Computed values

Formula & Symmetry & Functional & Effective mass of electrons [m0] \\
\hline
SnN2F4 & P-1 & r2SCAN+rVV10 & 1.00 \\
KCeGaS4 & P2_1/m & r2SCAN+rVV10 & 34.00 \\
CsAuThSe3 & Cmcm & r2SCAN+rVV10 & 1.10 \\
CsTiBr3 & C2/m & r2SCAN+U+rVV10 & 23.00 \\
barium ferrate (BaFeO4) & Pnma & r2SCAN+U & 6.40 \\
Cs2MgZnP2 & Ibam & r2SCAN+rVV10 & 0.39 \\
Ba2NbO3N & Immm & r²SCAN & 0.29 \\
BaSr2CaSe4 & P2/m & r2SCAN+rVV10 & 0.42 \\
TlSeO3 & P21/c & r²SCAN & 1.10 \\
Sr2CdNpO6 & P2_1/c & r²SCAN & 8.30 \\
CsV3O6(TeO3)2 & P63 & r²SCAN & 16.00 \\
C9H5AsS2 & P2_1/c & r2SCAN+rVV10 & 2.60 \\
Ba2GeBi2 & P2_1/c & r2SCAN+rVV10 & 0.45 \\
Ba4PbCl10 & R-3m & r2SCAN+rVV10 & 2.30 \\
Rb2MoOCl5 & I4mm & r2SCAN+U+rVV10 & 5.50 \\
Rb2Y4Cu4S9 & C2/m & r²SCAN & 0.74 \\
K2Li2ThSe4 & C2/m & r2SCAN+rVV10 & 0.91 \\
Ba4SrRu3O12 & P63mc & r²SCAN & 10.00 \\
RbZn(HSeO3)2Cl & P2/c & r²SCAN & 1.50 \\
KTlNbCl6 & P-31c & r2SCAN+rVV10 & 6.30 \\
CsRbHfSe3 & C2/c & r2SCAN+rVV10 & 1.70 \\
KGdZnS3 & Cmcm & r2SCAN+rVV10 & 1.50 \\
Ca2HgPb & Fm-3m & r²SCAN & 0.20 \\
Sr2AgBiO6 & P2_1/c & r²SCAN & 3.60 \\
Ba4GaON3 & Pbca & r²SCAN & 0.89 \\
BiCuGe2O6 & C2/c & r²SCAN & 0.82 \\
TlSrCrF6 & Imma & r2SCAN+U & 2.30 \\
ordered Ge0.5Si0.5O2 & P3_121 & r²SCAN & 0.50 \\
GaTaOBr4 & C2 & r2SCAN+rVV10 & 0.93 \\
Sr2YAgSe4 & P2/m & r2SCAN+rVV10 & 0.47 \\
AgAuAl2Te4 & I-4 & r2SCAN+rVV10 & 0.12 \\
SrBiFeO4 & P21/m & r2SCAN+U & 1.60 \\